Crystal	Method	Remark	BDE at 0 K [eV]
gas-phase dissociation W(SiMe3)F5 → W(SiMe3)F4 + F	ωB97M-V//ωB97X-D3(BJ)	not checked against measurements	4.23